First-principles data

HSE06 run on NaLi2TaO4 (space group C2/m) (remark: doubtful: it includes the strain energy of another functional's geometry) finished: mixing enthalpy with respect to C2/m Li3TaO4 and C2/m Na3TaO4 = 22.36 meV/atom